Simulation summary

Crystal, Symmetry, System, Functional, Result
monoclinic Ni2WTiSi2, #11, "(010) surface, 3.6 Å thick film", GGA-PBEsol, density of states within about 0.2 eV of the Fermi level 0.943 states/eV per atom
IrRhCoNi, R3m, "(11-20) surface, 7.9 Å film", DFT-LDA, density of states within about 0.2 eV of the Fermi level 1.709 states/eV per atom; spin polarisation near the Fermi level -25.95 %; largest spin moment on one atom 1.805 μB
cubic PtRuP, #216, "(110) surface, 3.9 Å thick film", r²SCAN+SOC, density of states within about 0.2 eV of the Fermi level 1.132 states/eV per atom
monoclinic CoY2Si2, #12, -, GGA-PBEsol, density of states within about 0.2 eV of the Fermi level 0.836 states/eV per atom; spin polarisation near the Fermi level 3.51 %; largest spin moment on one atom 0.047 μB